Calculated properties

Within r2SCAN, rock-salt CrN (space group Fm-3m) is found to have a density of 6.17 g/cm³, an energy above competing phases of -321 meV/atom and a cohesive energy of 5.00 eV/atom. Experimentally, it has a density of 6.1 g/cm³ (B1, X-ray density) and a cohesive energy of 5.14 eV per atom (NaCl type).
SnSr (space group Cmcm) was studied in r2SCAN, where its density equals 4.91 g/cm³, its energy above competing phases equals -89 meV/atom, its cohesive energy equals 3.32 eV/atom and its states at Fermi level equals 0.37 per eV per atom. In experiments on SnSr (Cmcm), the density is 5.02 g/cm³ (CrB type, X-ray diffraction).